{"formula": "CsCuCdS2", "sg": "Cmme", "case": "on the lattice of CsCuCdSe2", "xc": "r²SCAN", "remark": "without LO-TO splitting", "highest phonon wavenumber at q = 0 (without LO–TO splitting) [cm^-1]": 370}
{"formula": "Au2Sr2PAs", "sg": "P-6m2", "xc": "PET-OMat-S (machine-learned potential)", "remark": "without LO-TO splitting", "highest phonon wavenumber at q = 0 (without LO–TO splitting) [cm^-1]": 171}